monoclinic C₁₃H₁₃NO₃S (space group P2₁) by r2SCAN with spin–orbit coupling → valence spin splitting 0.00 meV, conduction spin splitting 0.00 meV
hexagonal Ca₂Mg₂CuP₃ (space group P6₃/mmc) by r2SCAN with spin–orbit coupling → valence spin splitting 0.00 meV, valence spin splitting coefficient α 0.00 eV Å, conduction spin splitting 0.00 meV, conduction spin splitting coefficient α 0.00 eV Å
rhombohedral CsRbPtH₂ (space group R3m) by r2SCAN with spin–orbit coupling → valence spin splitting 130 meV, conduction spin splitting 16 meV
Na5CuO2S (space group P4/mmm) by r2SCAN with spin–orbit coupling → valence spin splitting 0.00 meV, valence spin splitting coefficient α 0.00 eV Å, conduction spin splitting 0.00 meV, conduction spin splitting coefficient α 0.00 eV Å
Au(O2)Cl (space group C2/c) by r2SCAN with spin–orbit coupling → valence spin splitting 0.00 meV, valence spin splitting coefficient α 0.00 eV Å, conduction spin splitting 0.00 meV, conduction spin splitting coefficient α 0.00 eV Å
orthorhombic LiBiMgO₄ (space group Imma) by r2SCAN with spin–orbit coupling → valence spin splitting 0.00 meV, valence spin splitting coefficient α 0.00 eV Å, conduction spin splitting 0.00 meV, conduction spin splitting coefficient α 0.00 eV Å
KNaHgTe2 (space group I-4m2) by r2SCAN with spin–orbit coupling → valence spin splitting 5 meV, valence spin splitting coefficient α 0.17 eV Å, conduction spin splitting 10 meV, conduction spin splitting coefficient α 0.38 eV Å
Tl2IBr (space group P4/mmm) by r2SCAN with spin–orbit coupling → valence spin splitting 0.00 meV, valence spin splitting coefficient α 0.00 eV Å, conduction spin splitting 0.00 meV, conduction spin splitting coefficient α 0.00 eV Å
triclinic C₂₂H₁₈F₄I₂N₂S₂ (space group P1̄) by r2SCAN with spin–orbit coupling → valence spin splitting 0.00 meV, valence spin splitting coefficient α 0.00 eV Å, conduction spin splitting 0.00 meV, conduction spin splitting coefficient α 0.00 eV Å
monoclinic Cs₂Hg(NO₃)₂ (space group C2/m) by r2SCAN with spin–orbit coupling → valence spin splitting 0.00 meV, valence spin splitting coefficient α 0.00 eV Å, conduction spin splitting 0.00 meV, conduction spin splitting coefficient α 0.00 eV Å
orthorhombic Rb₂HfTeS₂ (space group Cmcm) by r2SCAN with spin–orbit coupling → valence spin splitting 0.00 meV, valence spin splitting coefficient α 0.00 eV Å, conduction spin splitting 0.00 meV, conduction spin splitting coefficient α 0.00 eV Å
monoclinic Rb₂SnSeS₂ (space group C2/m) by r2SCAN with spin–orbit coupling → valence spin splitting 0.00 meV, valence spin splitting coefficient α 0.00 eV Å, conduction spin splitting 0.00 meV, conduction spin splitting coefficient α 0.00 eV Å